Calculated properties

Hf2TiC2 [C2/m, #12], (010) face, 9.2 Å film
functional: r2SCAN+SOC
vacuum work function: 3.67 eV

YSc2In2N5 [I4/mmm, #139]
functional: GGA-PBEsol
remark: without LO-TO splitting
ω_max(Γ): 604 cm^-1

r-TiAl2, Ge incorporated on the Al sublattice (next to 6 Al and 6 Ti), 1 in 16
functional: HSE
mean density of states in a window of roughly ±0.4 eV centred on EF: 0.347 states/eV per atom

CaPd2GeSi [P4/nmm, #129], neutral Pd-on-Ca antisite defect, 30-atom cell, from the pure elements
functional: PET-OMat-S (machine-learned potential)
E_f: 2.18 eV